Calculated properties

formula, case, theory, remark, result
reaction HfCp2Cl2* → Hf(cyclo[CCHCHCHCH])CpCl2* + H* on Hf/N-terminated HfN(100), -, RPBE//rev-vdW-DF2, this method puts whole depositions too far uphill, ΔE_rxn (species adsorbed separately) -0.55 eV
Si2H6 decomposition (Si2H6* → 2 SiH3*) on Si-terminated tetragonal MoSi2(112) predosed with 4.8 Cl per nm², 1.24 nm² surface supercell, RPBE//rev-vdW-DF2, "not checked against measurements; the surface itself rearranges; the layer rearranges into a higher form than its reference, and a lower one may exist", ΔE_rxn (species adsorbed separately) 0.23 eV
the reaction SiFCH3* → SiCH3* + F* on Pt(111), -, optB88-vdW//rev-vdW-DF2, not checked against measurements, ΔE_rxn (species adsorbed separately) 1.61 eV
amorphous CaMgSi2O6, "reaction Si-O + NH3 → Si-NH2 + H-O of one molecule with one Si-O bond, at one 1.65 Å bond picked for a low product, with the attacked Si bonded to 4 O, and the leaving O to 1 Si and 2 Mg at angles of 113° and 125° to the bond", PBE0-D3(BJ) on r2SCAN+rVV10 geometries, the same calculation in r2SCAN+rVV10 missed its lab check on reaction energies; a learned potential made the glass; other bonds change too; the search is unsure in glasses with a metal, ΔEr with respect to the isolated gas molecule and the empty glass host (exothermic if < 0) -0.15 eV
CH2C(C)CH2* dissociation to CH2CC* + CH2* on Ni2Al3(10-11)-Al, -, rev-vdW-DF2, not checked against measurements, ΔE_rxn (species adsorbed separately) 0.29 eV
Rh(111) with a terrace F density of 1.0 per nm², "etch step *RhF3 + *F → RhF4(g) (the Rh is an adatom, and takes F from the terrace), surface unit cell of 0.99 nm²", RPBE//r2SCAN+rVV10, not checked against measurements; its electronic state is in doubt; r2SCAN+rVV10's magnetism here may be an artefact; the initial surface has a lower form; the open-shell product is less sure, overall reaction energy to the desorbed products 2.25 eV
reaction C2* → 2 C* on Al/Cu-terminated θ-CuAl2(101), -, r2SCAN+rVV10//rev-vdW-DF2, not checked against measurements; the surface itself rearranges, ΔE_rxn (species adsorbed separately) 0.33 eV
GeS2 glass, "reaction S-S + HBr → S-Br + H-S of one molecule with one S-S bond, single 2.05 Å S–S bond, a low-TS choice, attacked S linked to 1 S and 1 Ge, leaving S linked to 1 S and 1 Ge at an angle of 101° to the bond", r2SCAN on r2SCAN+rVV10 geometries, the same calculation in r2SCAN+rVV10 missed its lab check on reaction energies; a learned potential made the glass, ΔEr with respect to the isolated gas molecule and the empty glass host (exothermic if < 0) 0.05 eV
the reaction ZrCp2Cl2* + Al(C2H5)3* → Al(C2H5)3Cl* + ZrCp2Cl* on Al-terminated D023-ZrAl3(110), -, rev-vdW-DF2, this method puts whole depositions too far uphill, ΔE_rxn (species adsorbed separately) -0.05 eV
elementary step RuO3(OH)* → RuO3* + OH* on RuAl(110) with mixed Al/Ru termination, -, optB88-vdW//rev-vdW-DF2, this method puts whole depositions too far uphill, ΔE_rxn (species adsorbed separately) -0.11 eV
CH3CH2OH* → CH3CH2O* + H* on Ir(111) with 2.5 Me-amd per nm², "1.61 nm² cell, Me-amd: N,N'-dimethylacetamidinate", RPBE//rev-vdW-DF2, not checked against measurements, ΔE_rxn (species adsorbed separately) 0.51 eV
the reaction SiClI* → SiI* + Cl* on Sc/Si-terminated ScSi(010) (axes c < a < b), -, rev-vdW-DF2, not checked against measurements, ΔE_rxn (species adsorbed separately) -1.66 eV